Within r2SCAN, ThCoSn in #189 is found to have a V/N of 21.0 Å³ per atom.

Within r²SCAN+rVV10, BaCrF8 in #2 is found to have a heat of formation of -2.77 eV per atom.

Within r2SCAN, Tc3As7 in #63 is found to have a total magnetic moment per atom of 0.00 μ_B/atom.

Within Boltzmann equation in r²SCAN+rVV10, with K's mass set to 23, KLaSe2 in #166 (temperature: 300, mass of: K, mass: 23.0) is found to have an orientation-averaged phonon thermal conductivity at 300 K from the Boltzmann transport equation using r²SCAN and a modified mass for one element of 4.46 W m-1 K-1, a largest principal value of the r2SCAN BTE lattice thermal conductivity tensor at 300 K with the mass of one element artificially altered of 5.68 W m-1 K-1, a minimum over directions of the lattice thermal conductivity κl at 300 K from r2SCAN Boltzmann transport with mass substitution on one element of 2.03 W m-1 K-1, a κL,max/κL,min at 300 K (r²SCAN, BTE, mass of one element modified) of 2.80, a direction-averaged κL at 300 K without isotope scattering (r2SCAN phonon BTE, modified atomic mass for one element) of 4.58 W m-1 K-1 and a mean relative phonon linewidth at 300 K (BTE, r2SCAN, one element's mass changed) of 1.2 %.